DFT results

Q: What does GGA-PBEsol give for Li replacing C (Li_C) in 3C-silicon carbide (charge state +1, 2 unpaired electrons, off-site Li resembling a vacancy-interstitial pair) (remark: from a small supercell, whose images affect the defect strongly; rough, as an atom is too loosely held to be harmonic; sensitive to a small gap between the defect's levels)?
A: The on-site force constant of Li (softest direction) is 6.2 eV/Å², the on-site force constant of Li (intermediate direction) is 11.2 eV/Å² and the on-site force constant of Li (stiffest direction) is 11.6 eV/Å².